Simulation summary

β-tin Si(110) surface [#141], film 11.9 angstroms in thickness / SCC-DFTB (tight binding) (remark: doubtful: the k-mesh, or the interpolation on it, may be too coarse) / density of states within about 0.2 eV of the Fermi level 0.415 states/eV per atom
Ni2Co3Ru(110) surface [#47], film 8.1 angstroms in thickness / DFT (LDA) / density of states within about 0.2 eV of the Fermi level 1.555 states/eV per atom / spin polarisation near the Fermi level -20.28 % / largest spin moment on one atom 1.664 μB
VOCl [#59] / rev-vdW-DF2 / density of states within about 0.2 eV of the Fermi level 0.785 states/eV per atom / spin polarisation near the Fermi level 100 % / largest spin moment on one atom 1.869 μB [experimental value: ordered moment = 1.48 μB (orthorhombic, for V, 4 K)]
FeB-type HfSi(001) surface, film 5.2 angstroms in thickness / DFT (PBE) / density of states within about 0.2 eV of the Fermi level 0.927 states/eV per atom
LiCu2Sn [P63/mmc], (10-10) surface, 10.9 Å film / DFT (LDA) / density of states within about 0.2 eV of the Fermi level 0.351 states/eV per atom
AlZr3, slab model of the (111) surface, approximately 8 Å thick, with Cd on the outermost Al sites / DFT (PBE) / density of states within about 0.2 eV of the Fermi level 1.455 states/eV per atom
MoWN(110) surface [#10], film 7.4 angstroms in thickness / DFT (PBEsol) / density of states within about 0.2 eV of the Fermi level 0.653 states/eV per atom
GaIn2N2As(010) surface [#44], film 7.5 angstroms in thickness / PBE+D3 / density of states within about 0.2 eV of the Fermi level 0.178 states/eV per atom
ReW3 [#71] / DFT (LDA) / density of states within about 0.2 eV of the Fermi level 0.662 states/eV per atom / mean Fermi velocity 6.159 10⁵ m/s
MoP4(001) surface [#15], film 8.1 angstroms in thickness / DFT (PBEsol) / density of states within about 0.2 eV of the Fermi level 0.373 states/eV per atom
Au, slab model of the (111) surface, approximately 12 Å thick, with Fe on the outermost Au sites / DFT (LDA) / density of states within about 0.2 eV of the Fermi level 1.102 states/eV per atom / spin polarisation near the Fermi level -72.75 % / largest spin moment on one atom 2.851 μB
Ag2SrSi2 [#139] / vdW-DF-C09 / density of states within about 0.2 eV of the Fermi level 0.294 states/eV per atom
IrMn2Mg(100) surface [#40], film 4.5 angstroms in thickness / DFT (PBE) (remark: not the ground state) / density of states within about 0.2 eV of the Fermi level 0.946 states/eV per atom / spin polarisation near the Fermi level -38.90 % / largest spin moment on one atom 3.797 μB
Pt2GeSi, (100) film, about 7 Å thick (on the ordered crystal's own axes) / DFT (PBEsol) / density of states within about 0.2 eV of the Fermi level 0.389 states/eV per atom
C49 TiSi2(001) surface [#63], film 5.3 angstroms in thickness / DFT (PBEsol) / density of states within about 0.2 eV of the Fermi level 0.513 states/eV per atom
B27 TiSi(100) surface, film 9.6 angstroms in thickness / DFT (PBE) / density of states within about 0.2 eV of the Fermi level 0.538 states/eV per atom